Simulation summary

## VP4 (C2/c), -0.8% biaxial strain in the (100) plane
hybrid DFT (HSE06) results
remark: without LO-TO splitting
highest phonon wavenumber at q = 0 (without LO–TO splitting): 524 cm-1

## Ti2WAl3 (Cmmm)
DFT (r2SCAN) results
density of states within about 0.2 eV of the Fermi energy: 0.640 states/eV per atom

## V3Cr2W7 (Immm)
DFT (LDA) results
remark: doubtful: it includes the strain energy of another functional's geometry
excess enthalpy over a mechanical mixture of Fm-3m VW3 and Fm-3m VCr3: 39.01 meV per atom

## CaF2 (Fm-3m)
r2SCAN+D4 results
static εr: 7.1
lab value: static permittivity 6.7

## Ta2Ru2CN (Pm)
PET-OMat-S (machine-learned potential) results
bulk modulus: 216 GPa

## Ca2Cu2BiAs (P-6m2)
DFT (PBEsol) results
average volume per atom: 21.7 Å³/atom

## CaPdRuGe2 (I-4m2)
HISS results
density of states within about 0.2 eV of the Fermi energy: 0.216 states/eV per atom

## Zn4Hf3SnO12 (P-1)
DFT (r2SCAN) results
ρ: 8.201 g cm⁻³
⟨dNN⟩: 2.017 Å
lattice constant a: 5.313 Å
lattice parameter b: 5.381 Å
lattice parameter c: 7.845 Å
average bond length from Hf to its 6 closest atoms: 2.088 Å

## ScZn2SbO6 (R3), +3.6% axial strain in the [0001] direction
r2SCAN+D3(BJ)-ATM results
static εr: 19.0

## InAl3AsSb3 (Cm), +1% (001) biaxial strain
hybrid DFT (HSE06) results
remark: without LO-TO splitting
highest phonon wavenumber at q = 0 (without LO–TO splitting): 341 cm-1

## TiPtAuCu (I-4m2)
SG4 results
ρ0λ within the basal plane: 36.58 10⁻¹⁶ Ω m²
(ρλ)_c: 36.59 10⁻¹⁶ Ω m²

## HgGa2Se2 (R-3m)
MS2 results
directional harmonic mean hole mass ⟨1/mh*⟩⁻¹: 0.906 m_e